First-principles data

N_O in amorphous In-Ga-Zn-O (In:Ga:Zn = 2:1:2), O site, original bond lengths Zn–O 1.88 Å, Ga–O 2.07 Å, In–O 2.16 and 2.34 Å, E_F at the CBM, referenced to ½N2 and ½O2 | HSE06 (relaxed in HSE06) (remark: a learned potential made the glass; not checked against measurements, and a related check on crystals missed; one site in one model) | charged-state formation energy (q = +1): 5.38 eV | charged-state formation energy (q = 0): 4.72 eV | charged-state formation energy (q = -1): 3.90 eV
Ru(10-15) with adsorbed CHCHCCH2O | rev-vdW-DF2 (remark: this method missed its lab check) | formation energy taking CH4(g), H2O(g) and H2(g) as reference states: 2.90 eV
Cu(111) with adsorbed CCCHCHCHCO | r2SCAN+rVV10//rev-vdW-DF2 (remark: the same calculation in rev-vdW-DF2 missed its lab check) | formation energy taking CH4(g), H2O(g) and H2(g) as reference states: 10.76 eV
Mo(110) with adsorbed CH3C(CH)(CH3)NH2 | r2SCAN+rVV10//rev-vdW-DF2 (remark: the same calculation in rev-vdW-DF2 missed its lab check) | formation energy taking CH4(g), NH3(g) and H2(g) as reference states: 1.71 eV
F on O's site in amorphous InGaZnO4 of low density (4.75 g/cm³), at an O site originally bonded to Ga at 1.86 Å, Zn at 1.96 Å, Zn at 2.00 Å, Zn at 2.07 Å, Fermi level at the conduction band minimum, against ½F2 and ½O2 | r²SCAN (remark: a learned potential made the glass; not checked against measurements; one site in one model) | charged-state formation energy (q = +1): -0.43 eV
Cl_O in amorphous In-Ga-Zn-O (In:Ga:Zn = 5:1:3), O site originally coordinated by Ga (1.79 Å), Zn (1.88 Å) and In (2.10 Å), E_F at the CBM, referenced to ½Cl2 and ½O2 | r²SCAN (remark: a learned potential made the glass; not checked against measurements; one site in one model; in a larger cell the conduction band may take its electrons) | charged-state formation energy (q = -1): 3.82 eV
Rh (Fm-3m, #225), Rh divacancy | PBEsol (remark: the same calculation in r2SCAN missed its lab check on diffusion in compounds, but not in pure metals) | E_form: 4.06 eV
Co(0001) with adsorbed CH3CH(CH)NC(CH3)O | optB88-vdW//rev-vdW-DF2 (remark: the same calculation in rev-vdW-DF2 missed its lab check) | formation energy relative to CH4(g), NH3(g), H2O(g) and H2(g): 4.11 eV
H_i near the a-HfO2/a-SiO2 interface, d = 2.5 Å from interface 2 into a-SiO2, bonding: 1 O (q = +1), 1 Si (q = -1), E_F = VBM of a-HfO2, reference: molecular H2 | HISS (remark: one site in one model; includes a wider rearrangement of the stack; not checked against measurements) | ΔH_f (q = +1): -4.02 eV
NH adsorbed on Si-terminated NbSi2(10-12) | r2SCAN+rVV10//rev-vdW-DF2 (remark: the same calculation in rev-vdW-DF2 missed its lab check; the surface itself rearranges) | energy of formation from NH3(g) and H2(g): -1.01 eV
B2 adsorbed on Ir(211) | r2SCAN+rVV10//rev-vdW-DF2 (remark: the same calculation in rev-vdW-DF2 missed its lab check) | energy of formation from BH3(g) and H2(g): -3.53 eV
Ir(cyclo[C(CHCH3)CHCHCHCH])(cod) adsorbed on Al/Ir-terminated IrAl(110), cod: 1,5-cyclooctadiene | rev-vdW-DF2 (remark: this method missed its lab check) | formation energy relative to Ir(s), CH4(g) and H2(g): 13.60 eV
CH2 adspecies on the Si termination of Mo3Si(110) | optB88-vdW//rev-vdW-DF2 (remark: the same calculation in rev-vdW-DF2 missed its lab check) | energy of formation from CH4(g) and H2(g): 0.88 eV
CH3C(CH2)CH2/NiAl(110) with mixed Al/Ni termination | r2SCAN+rVV10//rev-vdW-DF2 (remark: the same calculation in rev-vdW-DF2 missed its lab check) | energy of formation from CH4(g) and H2(g): 3.78 eV
interstitial H in amorphous In-Ga-Zn oxide (In:Ga:Zn = 1:3:6), mean over sites, Fermi level at the conduction band minimum, against ½H2 | HSE06 (relaxed in HSE06) (remark: a learned potential made the glass; not checked against measurements) | charged-state formation energy (q = +1): -0.44 eV | defect formation energy for q = -1, with only the hydride counted at q = -1: 0.71 eV
missing O atom near the interface of amorphous Al2O3 with amorphous InGa3Zn2O8, layer: amorphous InGa3Zn2O8, distance from interface 1: 1.1 Å, bonded atoms: 2 Ga + 1 In, Fermi level: VBM of a-InGa3Zn2O8, reference: O2 molecules | HISS (remark: one site in one model; a lower structure may be missing; not checked against measurements) | ΔH_f (q = +2): -4.03 eV
interstitial O in a non-crystalline In-Ga-Zn mixed oxide (In:Ga:Zn = 3:1:2 by moles of metal), at a site where it rests at charge 0 as a peroxide ion, with O bonded to Ga at 1.86 Å, In at 2.27 Å, and O bonded to Zn at 2.02 Å, In at 2.32 Å, Fermi level at the conduction band minimum, against ½O2 | DD-PBE0 (remark: a learned potential made the glass; not checked against measurements, and a related check on crystals missed; one site in one model) | charged-state formation energy (q = 0): 0.71 eV | charged-state formation energy (q = -2): -0.95 eV
N-for-O substitution in amorphous In-Zn oxide with 1 In to every 1 Zn, replacing O that had bonds to Zn (1.95 and 2.08 Å) and In (2.07 and 2.14 Å), n-type limit (E_F at CBM), ½N2 and ½O2 reservoirs | HSE06 (remark: a learned potential made the glass; not checked against measurements, and a related check on crystals missed; a single hole may be bound too weakly; one site in one model) | charged-state formation energy (q = 0): 4.93 eV
Al(Me-amd) adsorbed on Al-terminated θ-CuAl2(001) precovered with 8.2 N per nm², 1.46 nm² cell, Me-amd: N,N'-dimethylacetamidinate | r2SCAN+rVV10//rev-vdW-DF2 (remark: the same calculation in rev-vdW-DF2 missed its lab check on clean surfaces; the surface itself rearranges; the search may have missed a lower arrangement of the layer; may include a further rebuilding of the surface) | formation energy referenced to solid Al and gas-phase CH4, NH3 and H2: 2.96 eV
C2 on the Ru/Si-terminated CsCl-type RuSi(110) surface | rev-vdW-DF2 (remark: this method missed its lab check) | energy of formation from CH4(g) and H2(g): 4.33 eV
interstitial H near the interface of SiO2 on the polar faces of 4H-SiC, 1.0 Å into the 4H-SiC from interface 1, the Si face, (0001), of 4H-SiC against SiO2, bonded to 1 C + 1 Si at charge +1, bonded to 3 Si at charge -1, Fermi level at the VBM of 4H-SiC, against H2 molecules | r²SCAN (remark: one site in one model; its depth differs with its charge; not checked against measurements) | ΔH_f (q = -1): 3.70 eV
COH adspecies on the Si termination of Mo5Si3(110) | RPBE//rev-vdW-DF2 (remark: the same calculation in rev-vdW-DF2 missed its lab check) | formation energy taking CH4(g), H2O(g) and H2(g) as reference states: 1.91 eV
SiCl2OH on Si-terminated hexagonal MoSi2(10-11) | RPBE//rev-vdW-DF2 (remark: the same calculation in rev-vdW-DF2 missed its lab check) | formation energy relative to H2O(g), SiH4(g), HCl(g) and H2(g): -2.32 eV
N-for-O substitution in amorphous Ga-Zn oxide with 5 Ga to every 1 Zn, for E_F at the conduction band minimum and ½N2 and ½O2 reservoirs, at the oxygen site formerly bound to gallium at 1.81, 1.87 and 1.96 Å | DD-PBE0 (remark: a learned potential made the glass; not checked against measurements, and a related check on crystals missed; one site in one model) | charged-state formation energy (q = +1): 7.04 eV | charged-state formation energy (q = -1): 2.62 eV